First-principles data

The reaction SiH3Cl → SiH3* + Cl* (opening one of the surface's Si-Ge bonds) on Cl-terminated Si0.5Ge0.5(100)-(2×1) (one Cl per dimer atom) (lateral cell area 1.22 nm², under 10 Pa of gas) was studied in transition-state theory on ωB97M-V//r2SCAN+rVV10 (remark: r2SCAN+rVV10 missed its lab check on sticking probabilities; a lower path may exist; one random arrangement of the alloy; the product can fall back, so it assumes a further step that takes 1 s; with estimated vibrations), where its log10 of the net turnover frequency in s⁻¹ at 150 °C, neglecting competing reactions equals -26.0, its log10 of the net turnover frequency in s⁻¹ at 250 °C, neglecting competing reactions equals -22.4, its log10 of the net turnover frequency in s⁻¹ at 350 °C, neglecting competing reactions equals -20.9 and its log10 of the net turnover frequency in s⁻¹ at 450 °C, neglecting competing reactions equals -19.8. The reaction Hf(NMe2)4 → C8H23HfN4* + H* (by C-H scission, on the surface's metal atoms; Hf(NMe2)4 = tetrakis(dimethylamido)hafnium) on pristine cubic TaN(100), distorted (lateral cell area 1.54 nm², under 10 Pa of gas) was studied in transition-state theory on rev-vdW-DF2//r2SCAN+rVV10 (remark: this method missed its lab check on sticking probabilities; a structure isn't fully relaxed; assumes that the H is carried off; includes a rearrangement of the surface; its electronic state is in doubt; the ideal slab's distortion is peculiar to this cell), where its log10 of the net turnover frequency in s⁻¹ at 150 °C, neglecting competing reactions equals 4.1, its log10 of the net turnover frequency in s⁻¹ at 250 °C, neglecting competing reactions equals 4.1, its log10 of the net turnover frequency in s⁻¹ at 350 °C, neglecting competing reactions equals 4.0 and its log10 of the net turnover frequency in s⁻¹ at 450 °C, neglecting competing reactions equals 4.0. The reaction Ru(tmm)(CO)3 → Ru(tmm)(CO)2* + CO* (Ru(tmm)(CO)3 = tricarbonyl(trimethylenemethane)ruthenium) at a full inhibitor layer of 2,2,6,6-tetramethyl-3,5-heptanedione (enol) (bound by Hthd → C11H19O2* + ½ H2; 1.3 per nm²), less one molecule per cell, on Cu(111) (clean surface) (lateral cell area 1.48 nm², under 10 Pa of gas) was studied in transition-state theory on optB88-vdW//r2SCAN+rVV10 (remark: not checked against measurements; an unconfirmed saddle; the inhibitors move aside, over an unknown barrier; the product can fall back, so it assumes a further step that takes 1 s; with estimated vibrations), where its log10 of the net turnover frequency in s⁻¹ at 150 °C, neglecting competing reactions equals 1.6. Within transition-state theory on rev-vdW-DF2//r2SCAN+rVV10, the reaction Ru(cymene)(chd·H)* + H2 → RuH(cymene)(chd·H)* + H* (with that H on an atom that held the fragment, and then RuC16H24 leaves to the gas) on amorphous TiO2 at an OH density of 4.1 per nm² on which Ru(cymene)(chd) has bound as O-Ru(cymene)(chd·H)* by taking H from a surface O-H* (lateral cell area 1.46 nm², under 10 Pa of gas) (remark: not checked against measurements; a lower path may exist; an upper limit; one patch of a glass that a learned potential made) is found to have a log10 of the net turnover frequency in s⁻¹ at 150 °C, neglecting competing reactions of -10.5, a log10 of the net turnover frequency in s⁻¹ at 250 °C, neglecting competing reactions of -7.9, a log10 of the net turnover frequency in s⁻¹ at 350 °C, neglecting competing reactions of -6.1 and a log10 of the net turnover frequency in s⁻¹ at 450 °C, neglecting competing reactions of -4.8. Within transition-state theory on optB88-vdW//r2SCAN+rVV10, the reaction Mo(CO)6 → Mo(CO)5* + CO* at a full inhibitor layer of octylphosphonic acid (bound by OctPO3H2 → PC8H18O3* + ½ H2; 5.0 per nm²) on pristine TiN(100) (lateral cell area 1.78 nm², under 10 Pa of gas) (remark: not checked against measurements; a surface atom is drawn up, over an unknown barrier; from a constrained structure, not a true saddle; the final products' energy is unknown; with estimated vibrations) is found to have a log10 of the net turnover frequency in s⁻¹ at 150 °C, neglecting competing reactions of -65.4, a log10 of the net turnover frequency in s⁻¹ at 250 °C, neglecting competing reactions of -53.3 and a log10 of the net turnover frequency in s⁻¹ at 350 °C, neglecting competing reactions of -45.0. Within transition-state theory on r2SCAN+rVV10, the reaction O-H* + Hf(MeCp)2Me2 → O-Hf(MeCp)2Me* + CH4 (Hf(MeCp)2Me2 = dimethylbis(methylcyclopentadienyl)hafnium) at a full inhibitor layer of acetylacetone (enol) (bound by Hacac + OH* → C5H7O2* + H2O; 3.3 per nm²), less one molecule per cell, on amorphous HfO2 surface with an OH density of 6.7 nm⁻² (lateral cell area 1.19 nm², under 10 Pa of gas) (remark: not checked against measurements; a surface atom is drawn up, over an unknown barrier; an unconfirmed saddle; one patch of a glass that a learned potential made; with estimated vibrations) is found to have a log10 of the net turnover frequency in s⁻¹ at 150 °C, neglecting competing reactions of -17.3, a log10 of the net turnover frequency in s⁻¹ at 250 °C, neglecting competing reactions of -14.6 and a log10 of the net turnover frequency in s⁻¹ at 350 °C, neglecting competing reactions of -12.8. Within transition-state theory on optB88-vdW//r2SCAN+rVV10, the reaction [C4H9S]* + Hf(OtBu)4 → OtBu* + [C4H9S]Hf(OtBu)3 (Hf(OtBu)4 = tetrakis(tert-butoxo)hafnium) at a full inhibitor layer of butanethiol (bound by BuSH → C4H9S* + ½ H2; 6.1 per nm²), less one molecule per cell, on W(110) (clean surface) (lateral cell area 1.48 nm², under 10 Pa of gas) (remark: not checked against measurements; from a constrained structure, not a true saddle; the final products' energy is unknown; the reference layer relaxed to a lower form; with estimated vibrations) is found to have a log10 of the net turnover frequency in s⁻¹ at 150 °C, neglecting competing reactions of -92.5, a log10 of the net turnover frequency in s⁻¹ at 250 °C, neglecting competing reactions of -76.2 and a log10 of the net turnover frequency in s⁻¹ at 350 °C, neglecting competing reactions of -65.1. The reaction APTES → SiC9H23NO3* (in which the surface's N-Si bond parts; APTES = (3-aminopropyl)triethoxysilane) on non-crystalline Si3N4 with 4.3 surface NH2 and 4.3 surface NH per square nanometer (lateral cell area 1.16 nm², under 10 Pa of gas) was studied in transition-state theory on optB88-vdW//r2SCAN+rVV10 (remark: r2SCAN+rVV10 missed its lab check on sticking probabilities; crowded by its periodic images; its edge-sharing tetrahedra may be unusually reactive; one patch of a glass that a learned potential made; other bonds change too; the product can fall back, so it assumes a further step that takes 1 s; the slab has a lower form), where its log10 of the net turnover frequency in s⁻¹ at 450 °C, neglecting competing reactions equals -4.7. The reaction O-H* + HfCp(OMe)3 → O-Hf(OMe)3* + CpH (HfCp(OMe)3 = (cyclopentadienyl)trimethoxohafnium) on Ru(0001) surface covered by disordered RuO2 with 3.8 OH/nm² (Ru native-oxide model) (lateral cell area 1.57 nm², under 10 Pa of gas) was studied in transition-state theory on r2SCAN+rVV10 (remark: this method missed its lab check on sticking probabilities; includes a change of the surface's moments; includes a rearrangement of the surface; one patch of a glass that a learned potential made; other bonds change too; with estimated vibrations), where its log10 of the net turnover frequency in s⁻¹ at 150 °C, neglecting competing reactions equals -6.4, its log10 of the net turnover frequency in s⁻¹ at 250 °C, neglecting competing reactions equals -1.8, its log10 of the net turnover frequency in s⁻¹ at 350 °C, neglecting competing reactions equals 0.7 and its log10 of the net turnover frequency in s⁻¹ at 450 °C, neglecting competing reactions equals 0.9. The reaction Ru(acac)2(CO)2 → Ru(acac)2(CO)* + CO* (Ru(acac)2(CO)2 = bis(acetylacetonato)dicarbonylruthenium) at a full inhibitor layer of bis(dimethylamino)dimethylsilane (bound by SiMe2(NMe2)2 → SiC6H17N2* + ½ H2; 1.9 per nm²), less one molecule per cell, on Ru(0001) (clean surface) (lateral cell area 1.57 nm², under 10 Pa of gas) was studied in transition-state theory on rev-vdW-DF2//r2SCAN+rVV10 (remark: not checked against measurements; the product can fall back, so it assumes a further step that takes 1 s; with estimated vibrations), where its log10 of the net turnover frequency in s⁻¹ at 150 °C, neglecting competing reactions equals 4.1, its log10 of the net turnover frequency in s⁻¹ at 250 °C, neglecting competing reactions equals 4.0 and its log10 of the net turnover frequency in s⁻¹ at 350 °C, neglecting competing reactions equals 3.8. The reaction C8H17S* + H2 → OctSH + H* at a full inhibitor layer of 1-octanethiol (bound by OctSH + OH* → C8H17S* + H2O; 4.5 per nm²) on amorphous Al2O3 surface with an OH density of 7.2 nm⁻² (lateral cell area 1.11 nm², under 10 Pa of gas) was studied in transition-state theory on rev-vdW-DF2//r2SCAN+rVV10 (remark: r2SCAN+rVV10 missed its lab check on layers' densities and losses; one patch of a glass that a learned potential made; the loss may only thin the layer; the slab has a lower form), where its log10 of the net turnover frequency in s⁻¹ at 150 °C, neglecting competing reactions equals -14.2, its log10 of the net turnover frequency in s⁻¹ at 250 °C, neglecting competing reactions equals -11.0, its log10 of the net turnover frequency in s⁻¹ at 350 °C, neglecting competing reactions equals -8.8 and its log10 of the net turnover frequency in s⁻¹ at 450 °C, neglecting competing reactions equals -7.3. The reaction Ru(tmm)(CO)3 → Ru(tmm)(CO)2* + CO* (Ru(tmm)(CO)3 = tricarbonyl(trimethylenemethane)ruthenium) at a full inhibitor layer of pyridine (bound by pyridine → C5H4N* + ½ H2; 4.2 per nm²) on Pt(111) (clean surface) (lateral cell area 1.67 nm², under 10 Pa of gas) was studied in transition-state theory on optB88-vdW//r2SCAN+rVV10 (remark: not checked against measurements; an unconfirmed saddle; with estimated vibrations), where its log10 of the net turnover frequency in s⁻¹ at 150 °C, neglecting competing reactions equals -16.7, its log10 of the net turnover frequency in s⁻¹ at 250 °C, neglecting competing reactions equals -13.9 and its log10 of the net turnover frequency in s⁻¹ at 350 °C, neglecting competing reactions equals -11.9.